DFT results

surface dissociation step H2(ad) → 2 H(ad) on molybdenum(110) with a pre-existing chlorine coverage of 8.9 atoms per nm², lateral cell area: 1.12 nm² by RPBE//rev-vdW-DF2 (remark: the layer rearranges into a higher form than its reference, and a lower one may exist) -> reverse activation barrier from the separately adsorbed products 0.80 eV
CN(ads) → C(ads) + N(ads) on Rh(111) covered with 4.0 C atoms nm⁻², lateral cell area: 1.01 nm² by optB88-vdW//rev-vdW-DF2 (remark: the same calculation in rev-vdW-DF2 missed its lab check on clean surfaces' barriers) -> reverse activation barrier from the separately adsorbed products 1.58 eV, transition-state destabilisation relative to the clean surface, both energies referenced to the gas (positive = less stable) 0.78 eV
the reaction chd* → cyclo[CH2CHCHCHCHCH]* + H* on Ru(0001) precovered with 9.8 O per nm², 1.02 nm² cell, chd: 1,3-cyclohexadiene by rev-vdW-DF2 (remark: this method missed its lab check on clean surfaces' barriers; an adsorbed state may be short-lived) -> reverse activation barrier from the separately adsorbed products 0.59 eV